Q: What does HSE06 give for triclinic C₁₀H₁₂N₂O₄S (P1̄, No. 2)?
A: The computed band gap is 3.54 eV.

Task: estimate the r²SCAN result for tetragonal CuIr₄Rh₅ (P4/mmm, No. 123).
Answer: resistivity times mean free path along worst axis 9.48 ×10⁻¹⁶ Ω m²